DFT results

## Hf3ZrO8 (space group P1)
mBJ results
remark: doubtful: the differences between the cells may be largely numerical noise or rounding
electron effective mass: 1.76 m_e

## TaTiSi₂ (space group #187), +2.4% [001] uniaxial strain, lateral dimensions fixed
MACE-MPA-0 (machine-learned potential) results
lowest optical phonon frequency at Γ (imaginary shown as negative): 106.7 cm⁻¹